DFT results

| Crystal | Case | Functional | Result |
|---|---|---|---|
| transition state of the gas-phase protolysis TaH2(NH2)Cp2 + NH3 → TaH(NH2)2Cp2 + H2 | via the spin-singlet route | ωB97X-D3(BJ) | forming H-H bond distance 0.91 angstrom; MBO(H–H) for the bond being formed 0.51 |
| the gas-phase abstraction V(N(CH3)2)4 + H → V(CH3NCH2)(N(CH3)2)3 + H2 | - | ωB97X-D3(BJ) | d(H–H) of the new bond in the second product 0.76 angstrom; MBO(H–H) for the new bond in product 2 1.00 |
| first-order saddle point on the gas-phase protolysis pathway from SiHI2OCH3 + CH3OH to SiI2(OCH3)2 + H2 | via the spin-singlet route | ωB97X-D3(BJ) | forming H-H bond distance 1.10 angstrom; MBO(H–H) for the bond being formed 0.38 |
| the gas-phase oxidative addition MoI4 + H2 → MoH2I4 | - | ωB97X-D3(BJ) | internuclear distance R(H–H) of the broken bond in the product structure 1.47 angstrom; Mayer index of the scissile H–H bond after cleavage, in the product 0.07; product Mo-H bond length (bond formed by the reaction) 1.63 angstrom; MBO of the newly formed Mo–H bond in the product 0.83; q(Mo) (Hirshfeld, product) 0.35 e |
| transition state of the gas-phase protolysis SiH2(N(CH3)2)(OH) + H2O → SiH(N(CH3)2)(OH)2 + H2 | via the spin-singlet route | ωB97X-D3(BJ) | forming H-H bond distance 1.13 angstrom; MBO(H–H) for the bond being formed 0.37 |
| the transition state of the gas-phase protolysis WH2Cp2 + (CH3)2NNH2 → WH(CH3N(CH3)NH)Cp2 + H2 | singlet path | ωB97X-D3(BJ) | forming H-H bond distance 1.54 angstrom; MBO(H–H) for the bond being formed 0.24 |
| gas-phase abstraction Ni(Me-amd)2 + H → Ni(CH3NC(CH3)NCH2)(Me-amd) + H2 | Me-amd: N,N'-dimethylacetamidinate | ωB97X-D3(BJ) | d(H–H) of the new bond in the second product 0.76 angstrom; MBO(H–H) for the new bond in product 2 1.00 |